formula; symmetry; theory; result
Cs4MnSbCl12; P4/mmm; r²SCAN+U+rVV10; effective mass of holes in the a–b plane 6.9 m_e
rhombohedral BaPb2(CO3)2F2; R-3m, No. 166; r²SCAN+rVV10; effective mass of holes in the a–b plane 0.93 m_e
YPuNBr3; C2/m; r²SCAN+rVV10; effective mass of holes in the b direction 27 m_e
monoclinic KBiBeF6; P2_1/m, No. 11; r²SCAN; "effective mass of holes in the b direction 5.3 m_e; mh* at 17° from [101] 6.8 m_e; mh* at 11° from [10−1] 17 m_e"
tetragonal Ra2AtBrF2; P4mm, No. 99; r²SCAN+rVV10; "effective mass of holes in the a–b plane 1.3 m_e; hole mass parallel to the c-axis 45 m_e"
tetragonal KNaEuTaO5; P4/nmm, No. 129; r²SCAN; effective mass of holes in the a–b plane 3.9 m_e
monoclinic BePH; C2/m, No. 12; r²SCAN+rVV10; "effective mass of holes in the b direction 1.2 m_e; mh at 13° to [100] 1.5 m_e; hole effective mass at 13° from the normal to the ab plane 5.9 m_e"
tetragonal KNaMg2P2; P4mm, No. 99; r²SCAN; effective mass of holes in the a–b plane 0.64 m_e
Cs2HgPdCl6; I4/mmm; r²SCAN+rVV10; "effective mass of holes in the a–b plane 1.9 m_e; hole mass parallel to the c-axis 0.57 m_e"
GeIrSe; P21/c; r²SCAN; "hole effective mass at 8° from the normal to the bc plane 0.23 m_e; effective mass of holes in the b direction 0.67 m_e; hole mass 8° off the c-axis 0.86 m_e"
orthorhombic HgCdS2; Pmn2_1, No. 31; r²SCAN+rVV10; "hole eff. mass (a direction) 0.53 m_e; effective mass of holes in the b direction 1.1 m_e; hole mass parallel to the c-axis 1.4 m_e"
Ag2ZnSiO4; Pc; r²SCAN; "hole mass 17° off the c-axis 2.4 m_e; hole effective mass at 17° from the normal to the bc plane 8.6 m_e; effective mass of holes in the b direction 13 m_e"
triclinic C12H14I6N2; P-1, No. 2; r²SCAN+rVV10; "mh* at 10° from [111] 2.0 m_e; mh* at 5° from [11−1] 2.1 m_e; mh* at 12° from [1−10] 11 m_e"
NH4Zn(NH3)PO4; P21/c; r²SCAN+rVV10; "hole eff. mass (a direction) 5.8 m_e; effective mass of holes in the b direction 36 m_e; hole mass parallel to the c-axis 45 m_e"
monoclinic Sr2LaTaO6; P2_1/c, No. 14; r²SCAN; "mh* at 23° from [101] 3.8 m_e; effective mass of holes in the b direction 6.3 m_e; mh* at 12° from [10−1] 10 m_e"
triclinic YNb2O5N; P1, No. 1; r²SCAN; "mh* at 13° from [110] 3.0 m_e; mh* at 18° from [1−10] 10 m_e; hole effective mass at 7° from the normal to the ab plane 47 m_e"
orthorhombic C16H16O7; Fdd2, No. 43; r²SCAN+rVV10; "hole mass parallel to the c-axis 10 m_e; hole eff. mass (a direction) 10 m_e; effective mass of holes in the b direction 40 m_e"
rhombohedral InRhF6; R-3, No. 148; r²SCAN; "effective mass of holes in the a–b plane 16 m_e; hole mass parallel to the c-axis 8.7 m_e"
K2Cr2HAsO10; P3221; r²SCAN; effective mass of holes in the a–b plane 14 m_e
triclinic Na4NpO4(OH)3·2H2O; P-1, No. 2; r²SCAN; "effective mass of holes at 13° to the b-axis 16 m_e; mh* at 16° from [1−1−1] 33 m_e"
orthorhombic lutetium manganite (LuMnO3); Pnma, No. 62; r²SCAN+U; "effective mass of holes in the b direction 1.7 m_e; hole eff. mass (a direction) 2.7 m_e; hole mass parallel to the c-axis 4.8 m_e"
monoclinic LaPS4; P2_1/m, No. 11; r²SCAN+rVV10; "effective mass of holes in the b direction 1.9 m_e; hole mass 19° off the c-axis 2.1 m_e; hole effective mass at 19° from the normal to the bc plane 17 m_e"
triclinic NpCl2F5; P-1, No. 2; r²SCAN+rVV10; "hole eff. mass (a direction) 0.33 m_e; hole effective mass mh* at 14° from the b* axis 5.1 m_e"
Sr3MgH8; P63mc; r²SCAN; "effective mass of holes in the a–b plane 2.7 m_e; hole mass parallel to the c-axis 2.0 m_e"